hafnium nitride (space group Fm3̄m, #225), fluorine diffusing interstitially, p(HF) = p(H₂) = 1 bar, assuming a dilute solution and no compound formation
functional: PBEsol + harmonic transition-state theory on rescaled r2SCAN geometries and vibrations
remark: not checked against measurements
log₁₀[Φ/(atoms m⁻¹ s⁻¹)] at 100 °C: -53.6
log₁₀[Φ/(atoms m⁻¹ s⁻¹)] at 400 °C: -21.9
log₁₀[Φ/(atoms m⁻¹ s⁻¹)] at 800 °C: -7.1

tungsten (space group Pm3̄n, #223), oxygen diffusing interstitially, exposed to O₂ at 1 bar, extrapolated from infinite dilution, ignoring compound formation
functional: r2SCAN+rVV10 + harmonic transition-state theory on rescaled r2SCAN geometries and vibrations
remark: the same calculation in r2SCAN missed its lab check on diffusivities; beyond the dilute limit, so only a formal value
log₁₀[Φ/(atoms m⁻¹ s⁻¹)] at 100 °C: 7.0
log₁₀[Φ/(atoms m⁻¹ s⁻¹)] at 400 °C: 11.6

ruthenium aluminide (space group Pm3̄m, #221), fluorine diffusing interstitially, p(HF) = p(H₂) = 1 bar, assuming a dilute solution and no compound formation
functional: r2SCAN+rVV10 + harmonic transition-state theory on rescaled r2SCAN geometries and vibrations
remark: not checked against measurements; rough, as the barrier is comparable to kT
log₁₀[Φ/(atoms m⁻¹ s⁻¹)] at 100 °C: -32.5
log₁₀[Φ/(atoms m⁻¹ s⁻¹)] at 400 °C: -10.1
log₁₀[Φ/(atoms m⁻¹ s⁻¹)] at 800 °C: 0.4

titanium disilicide (space group Cmcm, #63), oxygen diffusing interstitially, fastest diffusion direction [001], 1 bar O₂, dilute limit assumed, compound formation neglected
functional: r2SCAN + harmonic transition-state theory
remark: not checked against measurements; reaching this path from the most stable site may cost more; beyond the dilute limit, so only a formal value
log₁₀[Φ/(atoms m⁻¹ s⁻¹)] at 100 °C: 17.0
log₁₀[Φ/(atoms m⁻¹ s⁻¹)] at 400 °C: 17.2
log₁₀[Φ/(atoms m⁻¹ s⁻¹)] at 800 °C: 17.4

ruthenium (space group P6₃/mmc, #194), boron diffusing interstitially, fastest direction: [001], at 1 bar B₂H₆ and 1 bar H₂, dilute limit, compound formation neglected
functional: r2SCAN + harmonic transition-state theory
remark: this method missed its lab check on diffusivities
log₁₀[Φ/(atoms m⁻¹ s⁻¹)] at 100 °C: -8.1

rhodium (space group Fm3̄m, #225), fluorine diffusing interstitially, exposed to F₂ at 1 bar, extrapolated from infinite dilution, ignoring compound formation
functional: RPBE + harmonic transition-state theory on rescaled r2SCAN geometries and vibrations
remark: not checked against measurements
log₁₀[Φ/(atoms m⁻¹ s⁻¹)] at 100 °C: -31.5
log₁₀[Φ/(atoms m⁻¹ s⁻¹)] at 400 °C: -9.6
log₁₀[Φ/(atoms m⁻¹ s⁻¹)] at 800 °C: 0.6

nickel monoaluminide (space group Pm3̄m, #221), argon diffusing interstitially, p(Ar) = 1 bar, dilute-solution approximation, compound formation neglected
functional: r2SCAN+rVV10 + harmonic transition-state theory on rescaled r2SCAN geometries and vibrations
remark: not checked against measurements; the small cell strains the interstitial, raising its energy; the small cell strains the saddle, raising its energy
log₁₀[Φ/(atoms m⁻¹ s⁻¹)] at 100 °C: -145.1
log₁₀[Φ/(atoms m⁻¹ s⁻¹)] at 400 °C: -73.5
log₁₀[Φ/(atoms m⁻¹ s⁻¹)] at 800 °C: -40.3

AuAl2 (space group Fm-3m), N migration by the interstitial mechanism, under 1 bar of N2, as if the solution stayed dilute and no compound formed
functional: RPBE + harmonic transition-state theory on rescaled r2SCAN geometries and vibrations
remark: not checked against measurements
log₁₀[Φ/(atoms m⁻¹ s⁻¹)] at 100 °C: -8.9
log₁₀[Φ/(atoms m⁻¹ s⁻¹)] at 400 °C: 3.2
log₁₀[Φ/(atoms m⁻¹ s⁻¹)] at 800 °C: 8.9

titanium (space group P6₃/mmc, #194), hydrogen diffusing interstitially, over-barrier hopping only, fastest axis, only slightly anisotropic, in H₂ at 1 bar, treated as a dilute solid solution with no compound precipitating
functional: RPBE + harmonic transition-state theory on rescaled r2SCAN geometries and vibrations
remark: the same calculation in r2SCAN missed its lab check on activation energies; beyond the dilute limit, so only a formal value
log₁₀[Φ/(atoms m⁻¹ s⁻¹)] at 100 °C: 16.5
log₁₀[Φ/(atoms m⁻¹ s⁻¹)] at 400 °C: 17.8
log₁₀[Φ/(atoms m⁻¹ s⁻¹)] at 800 °C: 18.4

iridium oxide (space group P4₂/mnm, #136), fluorine diffusing interstitially, fastest diffusion direction [001], 1 bar F₂, dilute limit assumed, compound formation neglected
functional: r2SCAN + harmonic transition-state theory
remark: not checked against measurements
log₁₀[Φ/(atoms m⁻¹ s⁻¹)] at 100 °C: -12.4
log₁₀[Φ/(atoms m⁻¹ s⁻¹)] at 400 °C: 1.3
log₁₀[Φ/(atoms m⁻¹ s⁻¹)] at 800 °C: 7.7

zirconium disilicide (space group Cmcm, #63), hydrogen diffusing interstitially, direction of maximum diffusivity [100], in H₂ at 1 bar, extrapolated from infinite dilution, quantum tunneling and compound phases not considered
functional: RPBE + harmonic transition-state theory on rescaled r2SCAN geometries and vibrations
remark: not checked against measurements
log₁₀[Φ/(atoms m⁻¹ s⁻¹)] at 100 °C: 0.7
log₁₀[Φ/(atoms m⁻¹ s⁻¹)] at 400 °C: 9.0
log₁₀[Φ/(atoms m⁻¹ s⁻¹)] at 800 °C: 12.9

ruthenium monosilicide (space group Pm3̄m, #221), chlorine diffusing interstitially, exposed to Cl₂ at 1 bar, extrapolated from infinite dilution, ignoring compound formation
functional: PBEsol + harmonic transition-state theory on rescaled r2SCAN geometries and vibrations
remark: not checked against measurements; the small cell strains the interstitial, raising its energy; the small cell strains the saddle, raising its energy
log₁₀[Φ/(atoms m⁻¹ s⁻¹)] at 100 °C: -104.6
log₁₀[Φ/(atoms m⁻¹ s⁻¹)] at 400 °C: -50.1
log₁₀[Φ/(atoms m⁻¹ s⁻¹)] at 800 °C: -24.8

iridium (space group Fm3̄m, #225), nitrogen diffusing interstitially, exposed to N₂ at 1 bar, extrapolated from infinite dilution, ignoring compound formation
functional: r2SCAN + harmonic transition-state theory
remark: this method missed its lab check on diffusivities
log₁₀[Φ/(atoms m⁻¹ s⁻¹)] at 100 °C: -52.5
log₁₀[Φ/(atoms m⁻¹ s⁻¹)] at 400 °C: -21.0
log₁₀[Φ/(atoms m⁻¹ s⁻¹)] at 800 °C: -6.3

copper dialuminide (space group I4/mcm, #140), fluorine diffusing interstitially, fastest diffusion direction [001], 1 bar F₂, dilute limit assumed, compound formation neglected
functional: RPBE + harmonic transition-state theory on rescaled r2SCAN geometries and vibrations
remark: not checked against measurements; beyond the dilute limit, so only a formal value
log₁₀[Φ/(atoms m⁻¹ s⁻¹)] at 100 °C: 49.7
log₁₀[Φ/(atoms m⁻¹ s⁻¹)] at 400 °C: 35.6
log₁₀[Φ/(atoms m⁻¹ s⁻¹)] at 800 °C: 29.2

ditantalum nitride (space group P3̄1m, #162), hydrogen diffusing interstitially, quantum tunneling not included, direction of highest diffusivity, lying in the (001) plane, H₂ pressure of 1 bar, extrapolated from the dilute limit neglecting compound formation
functional: r2SCAN+rVV10 + harmonic transition-state theory on rescaled r2SCAN geometries and vibrations
remark: not checked against measurements; reaching this path from the most stable site may cost more
log₁₀[Φ/(atoms m⁻¹ s⁻¹)] at 100 °C: 8.5
log₁₀[Φ/(atoms m⁻¹ s⁻¹)] at 400 °C: 13.1
log₁₀[Φ/(atoms m⁻¹ s⁻¹)] at 800 °C: 15.2

vanadium (space group Im3̄m, #229), nitrogen diffusing interstitially, p(NH₃) = p(H₂) = 1 bar, assuming a dilute solution and no compound formation
functional: r2SCAN + harmonic transition-state theory
remark: this method missed its lab check on diffusivities; run without spin, though r2SCAN would give the crystal moments; beyond the dilute limit, so only a formal value
log₁₀[Φ/(atoms m⁻¹ s⁻¹)] at 100 °C: 38.9
log₁₀[Φ/(atoms m⁻¹ s⁻¹)] at 400 °C: 32.2
log₁₀[Φ/(atoms m⁻¹ s⁻¹)] at 800 °C: 29.3